Simulation summary

According to r²SCAN+rVV10, MoO2Cl2 adsorbed on a full inhibitor layer of benzotriazole (bound by benzotriazole → C6H5N3*; 2.0 per nm²), less one molecule per cell, on clean Mo(110) (slab cell with a surface area of 1.54 nm²) (remark: not checked against measurements) has an energy change on adsorption of the intact molecule (negative if bound) of -4.98 eV.